crystal, symmetry, system, theory, lattice parameter along the a axis [Å], lattice constant c [Å], ρ [g/cm³], average nearest-neighbor distance ⟨d_NN⟩ [Å], shortest N–X distance (X in the first shell) [Å], longest center-to-vertex distance in the N coordination polyhedron [Å]
Zr2N2O, "I4/mmm, #139", under 4.5 GPa pressure, PBEsol, 3.946, 10.97, 4.403, 2.018, 2.129, 2.129